We ran r2SCAN meta-GGA on the point defect Y_Si in 3C-SiC and found that its net atomic charge of Y from Bader analysis, defect charge state 0 is 1.80 e and its net atomic charge of Y from Bader analysis, defect charge state -1 is 1.78 e.
When CH3I on the Al/Sc-terminated (111) surface of Al3Sc is calculated with r²SCAN+rVV10//rev-vdW-DF2 (remark: the same calculation in rev-vdW-DF2 missed its lab check on binding energies), the harmonic free energy of adsorption at 10 Pa and 200 °C is 0.32 eV, the harmonic free energy of adsorption at 10 Pa and 300 °C is 0.54 eV and the harmonic free energy of adsorption at 10 Pa and 400 °C is 0.75 eV.
We ran PBEsol (partly with r²SCAN force constants) + T-matrix and Boltzmann transport on the point defect Ta_Ga in hexagonal GaN (defects of charge +2 at 1 × 10²⁰ cm⁻³, no scattering by free electrons or holes) (remark: the same calculation in r2SCAN missed its lab check on dopants that give free carriers; the defect's scattering is probably a little low; from a small supercell, whose images affect the defect strongly) and found that its defect contribution to the mean phonon scattering rate at 1 THz is 0.19 ns⁻¹, its defect contribution to the mean phonon scattering rate at 1.5 THz is 1.1 ns⁻¹, its defect contribution to the mean phonon scattering rate at 2 THz is 4.5 ns⁻¹, its defect contribution to the mean phonon scattering rate at 3 THz is 64 ns⁻¹, its defect contribution to the mean phonon scattering rate at 4 THz is 75 ns⁻¹ and its defect contribution to the mean phonon scattering rate at 6 THz is 48 ns⁻¹.
We ran HSE06 on r²SCAN+rVV10 geometries on Mg-doped polar orthorhombic HfO2 (Pca2₁) with Mg on 3.12% of cation sites and charge-compensating vacancies on 1.56% of O sites (lattice-matched to the polar phase's (001) plane under +3% biaxial strain, own minimum-energy orientation, cation disorder from a single Hf31MgO63 SQS) (remark: not checked against measurements) and found that its calculated energy band gap (counting any defect levels) is 5.4 eV.
When gaseous ZrCl(OMe)2 (name: chlorodimethoxozirconium) is calculated with r²SCAN-D4//ωB97X-D3(BJ) (remark: not checked against measurements), the ionisation energy (vertical) is 6.67 eV, the IE_ad is 6.43 eV, the vertical electron affinity (VEA) is 0.34 eV, the adiabatic electron affinity (EA_a) is 0.42 eV and the anion VDE is 0.43 eV.
We ran ωB97X-D3(BJ) on gaseous ClO3 (name: chlorine trioxide) and found that its r(Cl-O) (center to ligand) is 1.439 Å and its oxygen–chlorine–oxygen angle is 114 deg.
We ran r2SCAN meta-GGA on vacancy-assisted molybdenum migration in Ru (P63/mmc) (substitutional on the Ru site, paired with V_Ru) (remark: not checked against measurements) and found that its migration energy for three-dimensional diffusion is 2.33 eV, its peak energy of the highest impurity–vacancy exchange step, measured from the most strongly bound impurity–vacancy pair is 1.59 eV and its impurity–vacancy binding energy (positive if attractive) is 0.02 eV.
We ran DLPNO-CCSD(T)/CBS//B3LYP-D4 plus ωB97M-V/SMD solvation on the oxidation of the Si–H bond in Si(OH)2F-H by HO2⁻ in water (with 3 extra water molecules treated explicitly, 1 mol L⁻¹ etchant, oxidation via a multistep mechanism) (remark: this method missed its lab check) and found that its maximum Gibbs energy rise from the reactants or any minimum to a later transition state at 25 °C is 59.7 kJ mol⁻¹ and its log10 of the Eyring rate constant per bond (s⁻¹) at 25 °C and 1 M etchant is 2.3.
We ran ωB97M-V//ωB97X-D3(BJ) on gaseous OsBr2⁺ (sextet, cation of: osmium dibromide) and found that its quartet-state electronic energy with respect to the sextet state is 0.18 eV.
When the point defect Mn_i in HfO2 (Pca21) (lowest-energy state along the hop path) is calculated with r2SCAN meta-GGA (remark: a rival form or path lies close; the supercell may bias an open shell's anisotropy; not checked against measurements), the lowest eigenvalue of the elastic dipole tensor in charge state 0 (positive for lattice expansion) is 9.9 eV, the median of the three elastic dipole tensor eigenvalues for the defect with charge 0 (positive when the crystal tends to expand) is 12.4 eV and the highest principal component of the elastic dipole tensor, P_max (charge state 0, positive for expansion of the host) is 18.8 eV.
When the C_Si substitutional defect at the (114) symmetric [1-10]-tilt grain boundary in C11b WSi2 (1 solute atom per 0.82 nm²) is calculated with RPBE (remark: not checked against measurements), the effect of solute on work of separation, per solute atom, Rice-Wang (positive = cohesion-enhancing, negative = embrittling), without solute rearrangement to other surface sites is 0.70 eV.
When an O atom (bonded to 1 In and 3 Zn; 3.94 Å from the defect) at an O vacancy holding one H (charge +1; as H on metal; the missing O was bonded to 1 In and 3 Zn; nearest metals Zn at 1.9 Å, In at 2.1 Å, Zn at 2.3 Å, Zn at 2.8 Å and Zn at 3.2 Å) in amorphous In-Zn mixed oxide with a molar In-to-Zn ratio of 1:3 is calculated with HSE06 on r²SCAN geometries (remark: such values missed their lab check; a learned potential made the glass), the nuclear quadrupole coupling constant C_Q of ¹⁷O is 3.05 MHz.
When the reaction AlHFCl(g) + e⁻ → AlHF(g) + Cl⁻(g) is calculated with B2GP-PLYP-D3(BJ)//ωB97X-D3(BJ) (remark: not checked against measurements), the thermochemical threshold at 0 K is 1.53 eV.
We ran rev-vdW-DF2 on the reaction SiHCl3* → SiCl3* + H* on Si-terminated tetragonal MoSi2(112) precovered with 16.9 F per nm² (1.24 nm² cell) (remark: this method missed its lab check on clean surfaces' barriers; the surface itself rearranges; the layer rearranges into a higher form than its reference, and a lower one may exist; may include a further rebuilding of the surface; further bonds break past the saddle) and found that its energy barrier for the surface reaction from the adsorbed initial state is 3.42 eV, its reverse activation barrier from the separately adsorbed products is 2.26 eV, its transition-state energy referenced to the vapor-phase reactant is 3.05 eV and its ΔETS relative to the clean surface (gas-phase reference for both) is 2.95 eV.
We ran RPBE + a wind-force scattering model on the jump of one solute W atom into a neighboring Ir vacancy in Ir (Fm-3m) (2.72 Å jump with fractional vector 0, 0.5, 0.5) (remark: the same calculation in r2SCAN missed its lab check; its sign is often wrong in transition metals) and found that its electron-wind coefficient K = Z*_wind ρ for current along the jump (negative for a push along the electron flow) is 165 micro-ohm cm.
When the first-formed intermediate in the aqueous reaction of OH⁻ with the SiGe model cluster SiH(SiH3)2-GeH3 that breaks the silicon–germanium bond (3 further explicit waters, etchant at 1 mol/L, associative path; at this point: adduct) is calculated with ωB97M-V/SMD//B3LYP-D4, the Si-Ge Wiberg bond order (bond to the leaving group) is 0.41, the intrinsic atomic orbital partial charge on the central silicon atom is 0.52 e, the charge of the departing Ge atom in the intrinsic atomic orbital basis is -0.20 e and the WBI of the newly formed Si–O bond is 0.51.
We ran DD-PBE0 on HSE06 geometries on the Cu_Zn–Vac_Zn pair in zincite (ZnO) (charge 0, spin 3/2, about C1 symmetry, nucleus: Zn with 4 O at 1.94 to 2.00 Å, 5.63 Å from the atom with the most spin) (remark: sensitive to the k-mesh) and found that its quadrupole coupling constant of ⁶⁷Zn is 17.1 MHz and its Voronoi spin population of the atom is 0.005 electrons.
We ran HSE06 + one-dimensional multiphonon theory on the point defect N_O in InGaZnO4 (P2/m) (cation-ordered structure, O site coordinated by 2 Ga + 2 Zn (mean distance 1.99 Å), total magnetic moment 2 μB for q = +3 and 1 μB for q = +2) (remark: one charge is never the lowest (negative U); the spin is unsure; an unsure charge correction; the repulsion is overstated; such values missed their lab check badly, and real capture can be far faster) and found that its direct multiphonon hole capture cross-section at 300 K, charge state +2 is 4.5e-22 cm², its direct multiphonon hole capture cross-section at 150 K, charge state +2 is 7e-24 cm², its direct multiphonon hole capture cross-section at 450 K, charge state +2 is 3.1e-21 cm², its Cp (300 K, direct multiphonon capture, defect charge q = +2 before capture) is 3.7e-15 cm³/s and its thermal activation energy of σp near 300 K, hole capture by the defect in charge state +2 is 0.13 eV.
We ran HSE06//r²SCAN+rVV10 on the reaction 1/2 F2(g) → F(surface) on initially bare diamond(100), with symmetric dimers (2×1), after adsorbing 15.8 F per nm² (1.01 nm² cell) (remark: r2SCAN+rVV10 missed its lab check on metals; r2SCAN+rVV10's magnetism here may be an artefact) and found that its mean energy change of the reaction on going from zero to this coverage is -3.72 eV and its average reaction energy from 11.9 per nm² to this coverage is -3.51 eV.
When layered hexagonal (held flat) AlN with Mg on 4.17% of the cation sites and Ti on 4.17% of the cation sites (stress-free, one quasi-random Al44Mg2Ti2N48 cell) is calculated with HSE06 on r²SCAN+rVV10 geometries (remark: this method missed its lab check), the calculated energy band gap (counting any defect levels) is 3.1 eV.
When H trapped at a vacancy in W (Im-3m) (H next to 5 W) is calculated with PBEsol on rescaled r²SCAN geometries (remark: it has a very soft mode at the vacancy, so its vibrations are rough), the energy released when the vacancy captures an interstitial H atom (positive if exothermic, with r²SCAN zero-point correction) is 1.39 eV.
We ran r²SCAN-D4//ωB97X-D3(BJ) on the reaction SnClI3(g) + e⁻ → SnClI2⁺(g) + I⁻(g) + e⁻ (remark: not checked against measurements) and found that its thermochemical threshold at 0 K is 7.25 eV.
We ran r²SCAN + Boltzmann transport with a constant mean free path on CaZn2Al2 (I4/mmm) (r2SCAN-optimized geometry) (remark: not checked against measurements) and found that its transverse orbital magnetoresistance Δρ/ρ at Bλ = 100 T nm (averaged over three axes) is 1.2 %, its transverse orbital magnetoresistance Δρ/ρ at Bλ = 1000 T nm (averaged over three axes) is 33 %, its three-axis-averaged longitudinal orbital magnetoresistance at Bλ = 100 T·nm is 0.64 % and its three-axis-averaged longitudinal orbital magnetoresistance at Bλ = 1000 T·nm is 12 %.
When a Ga atom (bonded to 4 O; 3.92 Å from the defect) at an O vacancy holding two H (charge +2; as one H on metal and a hydroxyl; the missing O was bonded to 2 Ga and 1 Zn; nearest metals Ga at 1.4 Å, Zn at 1.9 Å, Ga at 2.3 Å, Zn at 3.6 Å and Zn at 3.6 Å) in amorphous Ga-Zn mixed oxide with a molar Ga-to-Zn ratio of 1:5 is calculated with r2SCAN meta-GGA (remark: such values missed their lab check; a learned potential made the glass; includes a lasting rearrangement of the glass; the sign means little, as η is near 1), the C_Q(⁷¹Ga) is 11.8 MHz and the asymmetry parameter of the nuclear quadrupole interaction is 0.90.